gaseous LaF3, name: lanthanum trifluoride / ωB97M-V//ωB97X-D3(BJ) / La 6s character of the excess-electron orbital in the relaxed anion: 50 % / La 5d character of the excess-electron orbital in the relaxed anion: 19 % / excess-electron orbital weight outside the occupied free-atom shells (relaxed anion): 30 % / RMS orbital radius of the additional electron in the relaxed negative ion: 2.9 Å
gaseous LaOF, name: fluorooxolanthanum / ωB97M-V//ωB97X-D3(BJ) (remark: the ion may have a lower form) / La 6s character of the excess-electron orbital in the relaxed anion: 59 % / La 5d character of the excess-electron orbital in the relaxed anion: 6 % / excess-electron orbital weight outside the occupied free-atom shells (relaxed anion): 34 % / RMS orbital radius of the additional electron in the relaxed negative ion: 3.2 Å